{"compound": "LiCoCl3", "space_group": "Cmc21", "system": "spins alternating (001) planes", "method": "rev-vdW-DF2", "largest atomic spin magnetic moment [μ_B]": 2.418, "ΔE vs. the FM-initialized calculation [meV per Co atom]": 0.72}
{"compound": "trigonal Cs2UCl6", "space_group": "No. 164", "method": "v2-sregTM", "largest atomic spin magnetic moment [μ_B]": 2.013}
{"compound": "tetragonal Li2MnSiSe4", "space_group": "No. 121", "system": "(001)-plane biaxial strain: +2.25%", "method": "r²SCAN", "largest atomic spin magnetic moment [μ_B]": 4.430, "total energy per atom referenced to zero strain [meV per atom]": 4.275, "half-trace of the in-plane stress tensor (compression negative) [GPa]": 1.302}
{"compound": "C10H8Cl2CuI2N2", "space_group": "P-1", "system": "+1.5% uniaxial strain along [100]", "method": "HSE06+D3(BJ)", "largest atomic spin magnetic moment [μ_B]": 0.670}
{"compound": "trigonal Fe2Ga2Se5", "space_group": "No. 164", "method": "HSE", "remark": "not the ground state", "largest atomic spin magnetic moment [μ_B]": 3.593}
{"compound": "hexagonal CsErS2", "space_group": "No. 194", "method": "TASK", "remark": "not the ground state", "largest atomic spin magnetic moment [μ_B]": 2.867}
{"compound": "orthorhombic C6H15Cl3CuN2O", "space_group": "No. 33", "system": "external pressure of 1 GPa", "method": "r2SCAN+D3(BJ)", "largest atomic spin magnetic moment [μ_B]": 0.631}
{"compound": "cubic CsMnBr3", "space_group": "No. 221", "observed": "CsMnBr3 (CsNiCl3 type, P63/mmc): ordered moment = 3.5 μB (for Mn, 4.5 K)", "method": "DD-RSH-CAM", "largest atomic spin magnetic moment [μ_B]": 4.668}
{"compound": "CrAs2", "space_group": "Pnnm", "method": "OFR2", "remark": "not the ground state", "largest atomic spin magnetic moment [μ_B]": 2.049}
{"compound": "Cu2FeGeSe4", "space_group": "Pmn21", "method": "GAM", "remark": "not the ground state", "largest atomic spin magnetic moment [μ_B]": 3.298}
{"compound": "RbCrI3", "space_group": "C2/m", "system": "spins alternating (001) planes", "method": "HSE", "largest atomic spin magnetic moment [μ_B]": 3.698}
{"compound": "tetragonal Na2ScRuO6", "space_group": "No. 123", "system": "33% unlike-species pairs, P4/mmm ordering", "method": "r²SCAN", "largest atomic spin magnetic moment [μ_B]": 0.385, "E − E(Fm-3m ordering) [meV per atom]": 156.4}
{"compound": "beta-oxygen (O)", "system": "(0001)-plane biaxial strain: -2%", "method": "rVV10", "largest atomic spin magnetic moment [μ_B]": 0.646, "total energy per atom referenced to zero strain [meV per atom]": 0.521, "half-trace of the in-plane stress tensor (compression negative) [GPa]": -0.255}
{"compound": "orthorhombic CrSI", "space_group": "No. 59", "method": "rev-vdW-DF2", "largest atomic spin magnetic moment [μ_B]": 2.882, "MAE (positive for easy axis) [meV per atom]": -0.028, "uniaxial magnetocrystalline anisotropy constant Ku (positive for easy axis) [MJ/m³]": -0.178, "orbital part of the moment on the most strongly magnetic element [μ_B]": 0.009}
{"compound": "ilmenite NiTiO3", "space_group": "No. 148", "system": "uniaxial [0001] strain of +2%", "observed": "unstrained NiTiO3 (trigonal, R-3): ordered moment = 2.2 μB (for Ni, 4.2 K)", "method": "PBEsol+SOC", "largest atomic spin magnetic moment [μ_B]": 1.517, "maximum absolute site-resolved orbital moment m_orb [μ_B]": 0.149}
{"compound": "monoclinic Mn2CN2O2", "space_group": "No. 12", "method": "HSE", "largest atomic spin magnetic moment [μ_B]": 3.657}
{"compound": "CaMnF6", "space_group": "Fm-3m", "method": "WC+U", "largest atomic spin magnetic moment [μ_B]": 2.663}
{"compound": "rhombohedral ZnMn2TiO6", "space_group": "No. 146", "system": "(0001)-plane biaxial strain: +1.5%", "method": "r²SCAN", "largest atomic spin magnetic moment [μ_B]": 4.179, "total energy per atom referenced to zero strain [meV per atom]": 5.346, "half-trace of the in-plane stress tensor (compression negative) [GPa]": 5.570}
{"compound": "monoclinic C12H20CoN2O12", "space_group": "No. 12", "system": "external pressure of 1.5 GPa", "method": "optB88-vdW", "largest atomic spin magnetic moment [μ_B]": 2.652}
{"compound": "FeNiHf2O6", "space_group": "R3", "method": "LDA+U", "largest atomic spin magnetic moment [μ_B]": 3.597}
{"compound": "tetragonal VGeO4", "space_group": "No. 82", "method": "r2SCAN+D3(BJ)-ATM", "largest atomic spin magnetic moment [μ_B]": 0.797}
{"compound": "PdF2-type NiF2", "space_group": "No. 205", "system": "spin-parallel state", "observed": "NiF2 (rutile, P42/mnm): ordered moment = 2 μB (for Ni)", "method": "PBEsol+U", "largest atomic spin magnetic moment [μ_B]": 1.743}
{"compound": "trigonal Er2CF2", "space_group": "No. 164", "method": "PBEsol+SOC", "largest atomic spin magnetic moment [μ_B]": 2.579, "maximum absolute site-resolved orbital moment m_orb [μ_B]": 3.212}
{"compound": "triclinic C12H12Cl4CuN2", "space_group": "No. 2", "method": "rev-vdW-DF2", "largest atomic spin magnetic moment [μ_B]": 0.464}